First-principles data

crystal & space group & system & theory & remark & result & measured \\
\hline
(101) surface of α-cristobalite SiO$_2$ with 4.9 Q³ silanols/nm² & - & band of the antisymmetric C-H stretch of CH3 bonded to O (4 modes per cell) at the reacting site after the step O-H* + Si(nPr)(OMe)3 → O-Si(nPr)(OMe)2* + MeOH, simulation cell of 1.6 nm² & r2SCAN+rVV10 & such values missed their lab check in r2SCAN+rVV10; the product may have lower forms & intensity-weighted average harmonic wavenumber 3107 1/cm; ν$_{anh}$ (Morse estimate) 2977 1/cm; harmonic wavenumber ν̃ of the deuterated analogue (D instead of H) 2305 1/cm & - \\
Na in place of Pb at the 180° domain wall on (100) in tetragonal PbTiO3 & - & with a and b clamped to SrTiO3, charge -1, defect at (0, 0, 0) of the non-polar parent's cell, one defect per 65 Å² of wall, wall moving held flat & PBEsol on r2SCAN+rVV10 geometries & not checked against measurements; uncorrected for its images' field, which can attract the wall & migration barrier for the domain-wall step through the defect, easier direction 0.268 eV; E$_a$ for the wall step through the defect, harder direction 0.358 eV; E$_a$ for domain-wall motion past the defect (overall, easy direction) 0.420 eV; E$_a$ for domain-wall motion past the defect (overall, hard direction) 0.420 eV & - \\
uncovered (110) surface of TiO$_2$ in the rutile structure & - & reaction Ti(CH3COO)3* + CH3COOH(g) → Ti(CH3COO)4* + H* (on O) at a top Ti atom (originally bonded to 5 O), cell area 1.15 nm² & r2SCAN+rVV10 & not checked against measurements; a state may be metastable; crowded by its periodic images; sensitive to the slab's thickness & reaction energy of ligand uptake -0.87 eV & - \\
a free-standing (110) film of 6 cation layers cut from tetragonal (P42/nmc) ZrO2 & - & indexed on a 3.6 × 3.6 × 5.2 Å cell, with 2 HCl taken up on each face per 26 Å² cell & r2SCAN+rVV10 & not checked against measurements; it may have no barrier to the lower form; only metastable & interlayer spacing between cation layers 1 and 2 (numbered from the surface, averaged over both faces) 2.515 Å; interlayer spacing between cation layers 2 and 3 (numbered from the surface, averaged over both faces) 2.560 Å; interlayer spacing between cation layers 3 and 4 (numbered from the surface, averaged over both faces) 2.547 Å & - \\
a-InGaZnO$_4$ (cooling rate 270 K/ps) & - & O atom (bonded to 2 Ga and 1 Zn; 3.87 Å from the defect) at an O vacancy (charge +2; the missing O was bonded to 1 In, 1 Ga and 2 Zn; nearest metals Ga at 2.2 Å, In at 2.4 Å, Zn at 2.7 Å, Zn at 2.9 Å and Ga at 3.3 Å) & DFT-r2SCAN & such values missed their lab check; a learned potential made the glass & ¹⁷O quadrupole coupling constant (C_Q) 4.44 MHz; EFG asymmetry parameter η 0.33 & - \\
cubic nickel monoaluminide (NiAl) & Pm$\bar{3}$m & free-standing (110) slab, 3.04 nm thick,, slab of 15 atomic layers, ordered N adlayer (8.6 atoms/nm²) on the top surface, 300 K, transport along [001] & RPBE on rescaled r2SCAN geometries & not checked against measurements & Sharvin conductance per unit width with E$_F$ shifted by -0.2 eV 32.8 G₀/nm; Sharvin conductance per unit width with E$_F$ shifted by -0.1 eV 33.2 G₀/nm; Sharvin conductance per unit width with E$_F$ shifted by +0.1 eV 30.7 G₀/nm; Sharvin conductance per unit width with E$_F$ shifted by +0.2 eV 29.4 G₀/nm & - \\
amorphous Na$_2$Si$_2$O$_5$ with one added K atom & - & q = +1 e, Fermi level in mid-gap, arithmetic mean over the global-minimum sites of the cells & PBEsol on r2SCAN geometries & not checked against measurements; a learned potential made the glass & solution energy relative to bulk K -1.60 eV; solution energy (atomic K reference) -2.53 eV & - \\
MeOH adsorbed on amorphous Al2O3 with 7.2 OH per nm² & - & undissociated, 0.90 molecules/nm² & r2SCAN+rVV10 & one small patch, and a learned potential made the glass; the surface is metastable, as it has a lower form & surface distortion energy 0.32 eV; molecular deformation energy on adsorption 0.03 eV; interaction energy of the strained adsorbate and surface in the distortion/interaction analysis -1.45 eV; E$_{ads}$,nl (nonlocal dispersion part of the adsorption energy) -0.17 eV; zero-point energy change upon adsorption (ΔZPE) 0.09 eV; highest adsorbate harmonic frequency 3738 1/cm & - \\
amorphous In-Ga-Zn oxide (In:Ga:Zn = 2:2:1) & - & Ga atom (bonded to 4 O at 1.81 to 1.87 Å) (the higher in coupling of 2 such), defect-free, quenched sample 8 & DFT-r2SCAN & such values missed their lab check; a learned potential made the glass & quadrupole interaction constant C_Q of the ⁷¹Ga nucleus 17.0 MHz; EFG asymmetry parameter η 0.34 & - \\
protolytic elimination of CH$_4$ from Ga(CH$_3$)$_3$ + N$_2$H$_4$ to form Ga(NH$_2$NH)(CH$_3$)$_2$ in the gas phase & - & - & PW6B95-D3(BJ)//ωB97X-D3(BJ) & - & H(products) − H(reactants) at 298 K -67.6 kJ/mol & - \\
polar orthorhombic (Pca21) ZrO2 with Gd on 3.12% of the cation sites and Nb on 3.12% of the cation sites & - & stress-free, one quasi-random Zr30GdNbO64 cell, uniform polarization reversal through the tetragonal structure & r2SCAN+rVV10 & this method missed its lab check; real films switch at far lower fields & intrinsic coercive field from the maximum slope of the switching path, forward 9.7 MV/cm; backward intrinsic coercive field (maximum-slope estimate from the switching path) 9.8 MV/cm & - \\
silicon–tin neutral-atom pair in isolation & - & state: lowest found, energy reference: free atoms & scalar-relativistic PBE0 & not checked against measurements & interaction energy at a separation of 1.3 Å 30.99 eV; interaction energy at a separation of 1.4 Å 20.34 eV; interaction energy at a separation of 1.5 Å 12.99 eV; interaction energy at a separation of 1.6 Å 7.875 eV; interaction energy at a separation of 1.8 Å 1.932 eV; interaction energy at a separation of 2 Å -0.949 eV & - \\
the reaction BF* → B* + F* on Ru(0001) & - & - & harmonic transition-state theory on r2SCAN+rVV10//rev-vdW-DF2 & the same calculation in rev-vdW-DF2 missed its lab check on barriers & decadic logarithm of the forward rate coefficient in s⁻¹ at 200 °C -8.0; decadic logarithm of the forward rate coefficient in s⁻¹ at 300 °C -4.4; decadic logarithm of the forward rate coefficient in s⁻¹ at 400 °C -1.8; log10 k$_b$ (s⁻¹ per site, unit coverages) at 300 °C 6.0 & - \\
gaseous Ge(NH2)3 & - & name: triamidogermanium & ωB97M-V without VV10//ωB97X-D3(BJ) & not checked against measurements & static isotropic electronic polarizability α$_{iso}$ 9.92 Å^3 & - \\
clean Cu(111) surface & - & surface Cu atom (bonded to 9 Cu, and to Cl of the adsorbate; level with the adsorbate-free surface's top heavy atom; one of 3 alike) beside reacted SiCl2 (split into ClSi (on Cu) and Cl (on Cu)), adsorbed at an areal density of 1.14/nm² & RPBE ΔSCF on r2SCAN+rVV10 geometries & its lab check passed, but had no case like this; other products may be lower & copper 2p3/2 electron binding energy below the Fermi level after calibration against a single experimental peak 932.57 eV; Cu 2p3/2 CLS relative to the substrate component -0.24 eV & - \\
+2 charge state of the peroxide created when holes self-trap in amorphous 4:1:1 In-Ga-Zn oxide & - & within a few Å of a VBM O site, initial bond lengths: O–Zn 1.91 and 1.91 Å, O–In 2.12 Å & DFT-r2SCAN & a learned potential made the glass; not checked against measurements, and a related check on crystals missed; one site in one model & E$_{CBM}$ - E(0/2+) 1.11 eV; E(0/2+) - E$_{VBM}$ 0.00 eV & - \\
structure with 4 atomic layers of bcc niobium (110) sandwiched between fcc iridium (111) leads & - & layers given from bottom to top, coincidence supercell of 6:5:6 surface cells, strain ≤ 0.8%, close-packed directions rotated by 19° then 19° from one crystal to the next, both leads in the same orientation & RPBE & the same calculation in r2SCAN missed its lab check; an idealized interface & work of adhesion between the niobium and the upper iridium 4.52 J/m2 & - \\
gallium monoarsenide (GaAs) & - & point defect Ti$_{Ga}$ & r2SCAN with HSE06 band edges & spin-orbit coupling matters here, and is left out; less sure for a partly filled d or f shell; this method missed its lab check & E(0/+) - E$_{VBM}$ 0.56 eV; E$_{CBM}$ - E(0/+) 0.80 eV; E(−/0) - E$_{VBM}$ 1.18 eV; E$_{CBM}$ - E(−/0) 0.17 eV & GaAs (F-43m): defect level above the valence band = 0.6 eV (for Ti, donor, substitutional, DLTS), defect level below the conduction band = 1 eV (for Ti, donor, substitutional, DLTS and capacitance transient), defect level above the valence band = 1.29 eV (for Ti, acceptor (-/0), substitutional on cation site) \\
4H-carborundum & - & point defect Au$_{i}$, spin state with total moment 1 μB for defect charge 0 and 0 μB for defect charge -1, metastable form of the defect at charge 0 & DFT-HSE06 & one charge is never the lowest (negative U) & E(−/0) - E$_{VBM}$ 2.16 eV; E$_{CBM}$ - E(−/0) 0.98 eV & - \\
elemental rhodium (Rh) & - & point defect Ni$_{Rh}$ & DFT-PBEsol & - & local magnetic moment on the solute atom 0.0 μB; change in total magnetic moment due to the defect 0.0 μB & - \\
stepped silicon (001)-(2×1) surface, rebonded SB edge structure, all other surface sites capped by H & - & reaction Ga(CH3)3(g) → Ga(CH3)2* + CH3* (dissociative adsorption) at the two atoms of the upper terrace's last dimer (bare Si and bare Si), surface supercell of 4.73 nm² & HSE06-D3(BJ)//r2SCAN+rVV10 with a ωB97M-V cluster correction & not checked against measurements; a bare dimer is flat rather than buckled in some state & reactant adsorption energy (negative if bound) -0.68 eV; reaction energy from separated reactants to product -2.87 eV & - \\
gaseous GeMe2(NMe2) & - & name: (dimethylamido)dimethylgermanium & B2GP-PLYP-D3(BJ)//ωB97X-D3(BJ) & not checked against measurements & vertical ionization energy 6.53 eV; IP_ad 5.63 eV; vertical electron affinity 0.55 eV; adiabatic electron affinity E$_{ea}$ 1.24 eV; vertical photodetachment energy of the anion 2.05 eV & - \\
decomposition of adsorbed CCCC to adsorbed CCC and adsorbed atomic carbon on Al/Sc-terminated Al$_3$Sc(111) & - & - & optB88-vdW//rev-vdW-DF2 & the same calculation in rev-vdW-DF2 missed its lab check & reaction barrier measured from the adsorbed reactant 1.34 eV & - \\
tetragonal (P42/nmc) ZrO2 with Sc on 12.5% of the cation sites and Ta on 12.5% of the cation sites & - & stress-free, one quasi-random Zr24Sc4Ta4O64 cell & DFT-r2SCAN & not checked against measurements; the tetragonal cell is distorted, and is tetragonal only on average & shortest lattice parameter of the pseudocubic cell 5.075 Å; intermediate pseudocubic lattice constant 5.083 Å; length of the longest pseudocubic cell edge 5.265 Å & - \\